Q: What does DFT-HSE06 give for the Rh_Mg defect in MgAl2O4 spinel?
A: The Rh–O nearest-neighbour bond length for charge 0 is 2.05 Å, the displacement of Rh from the lattice site in charge state 0 is 0.00 Å, the Rh–O nearest-neighbour bond length for charge -1 is 2.09 Å, the displacement of Rh from the lattice site in charge state -1 is 0.11 Å, the Rh–O nearest-neighbour bond length for charge -3 is 1.94 Å and the displacement of Rh from the lattice site in charge state -3 is 0.81 Å.

Task: estimate the DFT-HSE06 result for the Rh_Zr defect in ordered Hf0.5Zr0.5O2 (Cmmm, no. 65).
Answer: Rh–O nearest-neighbour bond length for charge -1 2.07 Å, displacement of Rh from the lattice site in charge state -1 0.00 Å, Rh–O nearest-neighbour bond length for charge -2 2.12 Å, displacement of Rh from the lattice site in charge state -2 0.00 Å, Rh–O nearest-neighbour bond length for charge -3 2.23 Å and displacement of Rh from the lattice site in charge state -3 0.00 Å

Q: What does DD-RSH-CAM give for the Rh_Ti defect in cubic SrTiO3 (Pm-3m, no. 221)?
A: The Rh–O nearest-neighbour bond length for charge 0 is 1.95 Å, the displacement of Rh from the lattice site in charge state 0 is 0.00 Å, the Rh–O nearest-neighbour bond length for charge -1 is 2.02 Å and the displacement of Rh from the lattice site in charge state -1 is 0.00 Å.

Q: What does DFT-r2SCAN give for the Rh_Ti defect in rhombohedral BaTiO3?
A: The Rh–O nearest-neighbour bond length for charge -1 is 2.07 Å, the displacement of Rh from the lattice site in charge state -1 is 0.12 Å, the Rh–O nearest-neighbour bond length for charge -2 is 2.09 Å and the displacement of Rh from the lattice site in charge state -2 is 0.11 Å.